DFT results

| Compound | System | Method | Remark | Ta 4f7/2 core-level binding energy (CLBE, Fermi-level reference, aligned to one measured peak) [eV] |
|---|---|---|---|---|
| adsorbate-free cubic-phase TaN(100) with structural distortion | surface Ta atom (bonded to 5 N, and to C of the adsorbate; 0.3 Å below the adsorbate-free surface's top heavy atom; one of 2 alike) beside intact adsorbed Mo(CO)6, coverage = 0.65/nm2 | RPBE ΔSCF on r2SCAN+rVV10 geometries | its lab check passed, but had no case like this; the thin slab distorts; the surface is metastable, as it has a lower form; the slab is probably too thin, so it may be 0.4 eV off; its calibration, in a metal, may not carry over | 23.38 |